Simulation summary

EAM (force field) gives Co2Ag2Cu [R3m] an incompressibility of 142 GPa.
PBEsol predicts that CsZn4Sb2As [P4/mmm] has an incompressibility of 31 GPa.
MACE-MPA-0 (machine-learned potential) predicts that tetragonal Rh6MnCuGa8 [I4/mmm] has an incompressibility of 145 GPa.
HSE06 gives Au2NiSn [P4/mmm] an incompressibility of 120 GPa.